First-principles data

clean W(110) versus β-Si3N4(0001) with surface densities of 6.0 nm⁻² OH and 6.0 nm⁻² NH, initial uptake of tetrakis(dimethylamido)hafnium after the inhibitor 3-hexyne (100 Pa; a full layer wherever it stays), at 10 Pa precursor
functional: transition-state theory on rev-vdW-DF2//r2SCAN+rVV10 (no better than guessing on published processes)
remark: this method missed its lab check on sticking probabilities; first steps on ideal surfaces, not a film's selectivity; the slab has a lower form; this approach missed its lab check on selectivity; uptake on W(110) is rough
log10 of the uptake rate on W(110) over that on hydroxylated Si3N4 at 150 °C: -23.7
log10 of the uptake rate on W(110) over that on hydroxylated Si3N4 at 250 °C: -21.2
log10 of the uptake rate on W(110) over that on hydroxylated Si3N4 at 350 °C: -19.2